RPBE predicts that a regular Al-Sn bond near the interface of amorphous Al2O3 on SnO(001) (0.7 Å into the SnO from interface 1, total charge 0, reaction: Al-Sn + H2 → Al-H + H-Sn) (remark: one path at one site in one model; not checked against measurements) has a reverse reaction barrier of 0.07 eV.

r²SCAN+rVV10 gives the reaction Si2Cl6 → SiCl3* + SiCl3* (dissociative adsorption; SiCl3 = trichlorosilyl) on bare β-Si3N4(0001) (1.50 nm² cell) (remark: this method missed its lab check on barriers; other bonds change too) an activation barrier for the reverse reaction of 3.43 eV.

RPBE gives an O dangling bond (backed by one Si) near the interface of SiO2 on the polar faces of 4H-SiC (3.3 Å into the amorphous SiO2 from interface 1, the Si face, (0001), of 4H-SiC against SiO2, total charge 0, reaction: O-H → bare O + H on a nearby anion) (remark: one path at one site in one model; the products have a lower arrangement; not checked against measurements) a reverse reaction barrier of 0.04 eV and an energy difference between final and initial states, E_f − Ei of 2.38 eV.

rev-vdW-DF2//r²SCAN+rVV10 gives the etch step *GaF3 + HCl(g) → *GaF3-Cl + H (on 1 O) (HCl splitting its H-Cl bond) on fluorinated β-Ga2O3(010), with 2.9 terminal F and 8.7 bridging F per nm² (simulation box with 1.37 nm² in-plane area) (remark: not checked against measurements; other bonds change too; the product isn't quite the equation's; the surface is metastable, as it has a lower form) a reverse barrier height of 1.59 eV.

HISS gives an N vacancy near the interface of Si3N4 on the polar faces of GaN (1.2 Å into the amorphous Si3N4 from interface 1, the Ga face, (0001), of GaN against Si3N4, total charge +2, reaction: H in the N vacancy → the vacancy + H on a nearby anion) (remark: one path at one site in one model; a higher saddle may be missing; more than one step, with one saddle converged; the products have a lower arrangement; not checked against measurements) a reverse reaction barrier of 2.39 eV.

HSE06 hybrid DFT gives an O vacancy near the interface of amorphous Al2O3 on amorphous InGa3Zn2O8 (5.1 Å into the amorphous Al2O3 from interface 2, total charge 0, reaction: the O vacancy + H2 → 2 H on its cations) (remark: one path at one site in one model; not checked against measurements) a reverse reaction barrier of 1.82 eV.

r2SCAN meta-GGA predicts that an O vacancy near the interface of amorphous SiO2 on amorphous InGaZnO4 (6.3 Å into the amorphous InGaZnO4 from interface 2, total charge 0, reaction: the O vacancy + H2 → 2 H on its cations) (remark: one path at one site in one model; the products have a lower arrangement; not checked against measurements) has a reverse reaction barrier of 0.73 eV.

HSE06-D3(BJ)//r²SCAN+rVV10 gives the etch step *Ti + *OH + HF(g) + NH3(g) → *Ti-F + H2O(g) + NH3(g) (HF turning OH into H2O, with NH3 as the proton's relay) on anatase TiO2(001) with 4.7 terminal OH groups per nm², hydroxylated (periodic surface cell, 1.28 nm² in area) (remark: not checked against measurements; a barrierless path may exist; a higher saddle may lie on the way; the product is barely a minimum; the saddle covers only a later part of the step; the saddle covers only part of the step) a reverse activation energy from the adsorbed products of 0.04 eV.

r2SCAN meta-GGA predicts that a Ga dangling bond (backed by three N) near the interface of Al2O3 on Al0.25Ga0.75N(0001) (0.9 Å into the Al0.25Ga0.75N from interface 1, the Ga face, (0001), of Al0.25Ga0.75N against Al2O3, total charge 0, reaction: Ga-H + HF → Ga-F + H2) (remark: one path at one site in one model; an end point may not be fully relaxed; the products have a lower arrangement; not checked against measurements) has a reverse reaction barrier of 0.84 eV and an energy difference between final and initial states, E_f − Ei of -0.59 eV.

HSE06 hybrid DFT predicts that missing O atom near the interface of amorphous HfO2 with amorphous In3GaZn2O8 (6.3 Å into the amorphous In3GaZn2O8 from interface 2, total charge +1, reaction: H in the O vacancy → the vacancy + H on a nearby anion) (remark: one path at one site in one model; may include a change elsewhere in the stack; the products have a lower arrangement; not checked against measurements) has a reverse reaction barrier of 1.31 eV and an energy difference between final and initial states, E_f − Ei of 0.10 eV.

HISS predicts that Si_3≡Si• near SiO2 on Si0.75Ge0.25(001) strained to the Si lattice (0.8 Å into the Si0.75Ge0.25 from interface 2, total charge 0, reaction: Si-H → bare Si + H in a nearby bond) (remark: one path at one site in one model; more than one step, with one saddle converged; the products have a lower arrangement; the same calculation in HSE06 missed its lab check) has a reverse reaction barrier of 0.65 eV.

RPBE//r²SCAN+rVV10 predicts that the etch step *PtF + *F → PtF2(g) (the Pt is an adatom, and takes F from the terrace) on Pt(111) with 3.7 F per nm² on its terrace (1.07 nm² cell) (remark: not checked against measurements; a higher saddle may lie on the way; its electronic state is in doubt; the product is barely a minimum) has a reverse activation energy from the adsorbed products of 0.13 eV.